Computed values

BiMg2RhO6 (space group R3) by r²SCAN (remark: without LO-TO splitting) -> highest zone-center phonon frequency 583 cm⁻¹
MgZn2O3 (space group Cc), at 600 K by r²SCAN -> frequency below which heat is carried in 100 nm grains (50%) 83 cm-1, frequency below which heat is carried in 100 nm grains (90%) 168 cm-1
In3AsSe3 (space group Pmn2_1, orthorhombic) by r2SCAN+rVV10 and r2SCAN -> elastic constant (C44) 19.1 GPa, elastic constant (C55) 23.5 GPa, elastic constant (C66) 5.5 GPa
Lu2O2(O2) (space group C2/m, monoclinic) by r²SCAN -> energy above hull 25 meV/atom, cohesive energy 6.53 eV/atom, density 9.47 g/cm³
Tl2Pt2O7 (space group Fd-3m), at 600 K by r²SCAN -> median free path (heat carriers) 38 nm, median speed (heat carriers) 2.7 km/s, median lifetime (heat carriers) 15 ps
BaSrGaGeN (space group P2_1/m, monoclinic) by HSE06 + SOC -> undoped Seebeck coefficient (300 K) 272 μV/K, undoped Seebeck coefficient (600 K) 158 μV/K, undoped Seebeck coefficient (900 K) 116 μV/K
I-Cu2WS4 (space group I-42m), at 600 K by r2SCAN+rVV10 -> frequency below which heat is carried in 100 nm grains (50%) 54 cm-1, frequency below which heat is carried in 100 nm grains (90%) 110 cm-1
SrBi2F8 (space group C2/m), electrons by r2SCAN + SOC -> Seebeck coefficient at 300 K (doping 1e+18 per cm³) -728 μV/K, Seebeck coefficient at 300 K (doping 1e+19 per cm³) -530 μV/K, Seebeck coefficient at 300 K (doping 1e+20 per cm³) -332 μV/K, Seebeck coefficient at 300 K (doping 1e+21 per cm³) -140 μV/K